First-principles data

Formula, Space group, Functional, Hole mass (harmonic mean over directions) [m_e], Highest zone-centre vibration of the computed cell [cm⁻¹]
La4PbSrO8, "Amm2, orthorhombic", PBE, 2.754, 482.8